{"compound": "CaAgZnF₆", "space_group": "P4₂nm, #102", "method": "r2SCAN meta-GGA", "ρ [g cm⁻³]": 4.35}
{"compound": "Ba₈HfTi₇O₂₄", "space_group": "I4mm, #107", "method": "r2SCAN meta-GGA", "ρ [g cm⁻³]": 6.31}
{"compound": "Sr₄AlMoO₈", "space_group": "Cmmm, #65", "method": "r2SCAN+U", "ρ [g cm⁻³]": 5.34}
{"compound": "ScIn₈", "space_group": "I4/mmm, #139", "method": "r2SCAN meta-GGA", "remark": "elastically unstable", "ρ [g cm⁻³]": 7.17}
{"compound": "BaIn₂Ga", "space_group": "Amm2, #38", "method": "r2SCAN meta-GGA", "remark": "elastically unstable", "ρ [g cm⁻³]": 6.33}
{"compound": "La₂NiPt₃Sn₄", "space_group": "P-4m2, #115", "method": "r2SCAN meta-GGA", "ρ [g cm⁻³]": 10.4}
{"compound": "ZrCo₄Zn", "space_group": "F-43m, #216", "method": "r2SCAN meta-GGA", "ρ [g cm⁻³]": 8.37}
{"compound": "LaScCu₂As₄", "space_group": "P4mm, #99", "method": "r2SCAN meta-GGA", "ρ [g cm⁻³]": 6.72}
{"compound": "rhombohedral boron subnitride B₁₃N₂", "lab value": "density 2.666 g/cm³", "method": "r2SCAN meta-GGA", "ρ [g cm⁻³]": 2.60}
{"compound": "CaCuGe₃", "space_group": "P2/m, #10", "method": "r2SCAN meta-GGA", "ρ [g cm⁻³]": 5.55}
{"compound": "Ta3NbV4O20", "space_group": "Pm", "method": "r2SCAN meta-GGA", "ρ [g cm⁻³]": 4.18}
{"compound": "Mg₂Mn₃AlS₈", "space_group": "C2/m, #12", "method": "r2SCAN meta-GGA", "ρ [g cm⁻³]": 3.07}
{"compound": "Ba₂BiScS₅", "space_group": "Cmc2₁, #36", "method": "r2SCAN+rVV10", "ρ [g cm⁻³]": 4.79}
{"compound": "Pr₄O₄(PO₄)Cl", "space_group": "Pmn2₁, #31", "method": "r2SCAN meta-GGA", "ρ [g cm⁻³]": 5.58}
{"compound": "La₂Ni₃AlSn₄", "space_group": "P-4m2, #115", "method": "r2SCAN meta-GGA", "ρ [g cm⁻³]": 7.54}
{"compound": "Zr2(AsO4)2(SO4)", "space_group": "Cc", "method": "r2SCAN meta-GGA", "ρ [g cm⁻³]": 3.28}